Calculated properties

Within DFT (r2SCAN), an In atom (neighbours O at 2.01, 2.01, 2.05 and 2.08 Å; nearest metal In at 3.06 Å; 2.52 Å from the defect) at an O vacancy (charge +2; the missing O was bonded to 4 In; nearest metals In at 2.4 Å, In at 2.5 Å, In at 2.5 Å, In at 2.7 Å and Zn at 3.5 Å) in amorphous In-Zn-O with In:Zn = 2:1 (remark: not checked against measurements; a learned potential made the glass; without the cell's charged background, about 0.2 eV higher per unit of positive charge; with the core hole its sign may differ) is found to have a ΔEB(In 1s, initial state) with respect to the pristine-film In average of -0.05 eV and an initial-state In 1s core-level binding energy shift relative to the same atom in the defect-free structure of 0.49 eV.
Within DFT (r2SCAN), an In atom (bonded to 5 O; 3.99 Å from the defect) at an O vacancy (charge 0; the missing O was bonded to 4 In; nearest metals In at 1.9 Å, In at 2.2 Å, In at 2.3 Å, In at 2.7 Å and In at 3.9 Å) in amorphous 4:1:1 indium-gallium-zinc oxide (remark: not checked against measurements; a learned potential made the glass; with the core hole its sign may differ) is found to have a ΔEB(In 1s, initial state) with respect to the pristine-film In average of -0.10 eV and an initial-state In 1s core-level binding energy shift relative to the same atom in the defect-free structure of 0.06 eV.
Pb on Ga's site in GaAl3P4 (P-43m) (an ordered alloy) was studied in DFT (r2SCAN), where its unpaired electron number in the q = +1 state equals 0.0, its unpaired electron number in the q = 0 state equals 1 and its unpaired electron number in the q = -1 state equals 0.0.
Within DFT (r2SCAN), a Ga atom (bonded to 4 O; 3.69 Å from the defect) at an O vacancy with one H 3.2 Å away (charge -1; as H on metal; the missing O was bonded to 1 In, 1 Ga and 2 Zn; the metals nearest to the vacant site are Ga at 1.5 Å, In at 1.9 Å, Zn at 2.2 Å, In at 3.0 Å and In at 3.6 Å) in amorphous In-Ga-Zn oxide (In:Ga:Zn = 2:1:2) (remark: not checked against measurements; a learned potential made the glass; metals trap two of the electrons, and in HSE06 such forms are almost never as stable as charge +1; without the cell's charged background, about 0.2 eV higher per unit of positive charge; with the core hole its sign may differ) is found to have a ΔEB(Ga 1s, initial state) with respect to the pristine-film Ga average of -0.24 eV and an initial-state Ga 1s core-level binding energy shift relative to the same atom in the defect-free structure of -0.07 eV.
Within r²SCAN ΔSCF on r²SCAN+rVV10 geometries, an N atom (in C8H25N4Sn; bonded to 2 C and Sn; one of 2 alike) of reacted Sn(NMe2)4 (turned into C8H25N4Sn (with H from the slab, on Hf and O)) on hydroxyl-terminated monoclinic HfO2 (-111) (terminal OH: 2.3 nm⁻², bridging OH: 2.3 nm⁻², H2O: 2.3 nm⁻²) (coverage 0.76 per nm²) (remark: not checked against measurements; other products may be lower) is found to have a N 1s core-level shift relative to N bonded to 2 C and Sn in gas-phase Sn(NMe2)4 of -0.88 eV, an initial-state component of the N 1s chemical shift with respect to N with one Sn and 2 C neighbours in tetrakis(dimethylamido)tin(IV) vapour of -0.08 eV and a ΔEFS(N 1s) relative to N bonded to 2 C and Sn in gaseous Sn(NMe2)4 of -0.80 eV.
The band of the O-H stretch of OH bonded to Ga and Zn (one mode per cell) at the reacting site after the step O-H* + O-AlCl2* → (O)2AlCl* + HCl (earlier: AlCl3 monomer binds at O-H and loses Cl as HCl) on OH-terminated amorphous InGaZnO4 (6.9 OH nm⁻²) (1.2 nm² cell) was studied in r²SCAN+rVV10 (remark: such values missed their lab check in r2SCAN+rVV10; one small patch, and a learned potential made the glass; other bonds also changed, which the equation doesn't show; the product may have lower forms), where its harmonic vibrational frequency equals 3796 cm⁻¹, its anharmonic vibrational frequency in the Morse approximation equals 3608 cm⁻¹ and its harmonic frequency with H replaced by D equals 2764 cm⁻¹.
Within RPBE on rescaled rev-vdW-DF2 geometries, one H atom replacing one Al atom 5.7 Å under the Al-terminated (100) face of NiAl (H sits at the side of the vacancy, whose formation is included) (remark: the same calculation in rev-vdW-DF2 missed its lab check on pure metals; the clean slab may be magnetic) is found to have a substitution energy E_sub, H on Al site, μ_H = ½ μ(H2, gas), μ_Al = μ(bulk Al) of 2.63 eV.
Within PBEsol on rescaled r²SCAN geometries, the bound Br–vacancy pair, with the vacancy on the N site, in tantalum(III) nitride (TaN) (P-62m, hexagonal) (Br next to 5 Ta and 6 N) (remark: not checked against measurements; the small cell strains the interstitial, raising its energy) is found to have a ZPE-uncorrected E_bind(Br_i–vacancy) with attraction taken as positive of 3.46 eV and a vacancy trap binding energy for the bromine interstitial (attraction positive, r2SCAN ZPVE included) of 3.46 eV.